First-principles data

With LC-ωPBE, we obtain for Cd2Zn2SSe2Te (space group Amm2) (remark: doubtful: it includes the strain energy of another functional's geometry) an energy of mixing from Cd4SSe2Te and Zn4SSe2Te in the Amm2 structure of 17.04 meV/atom.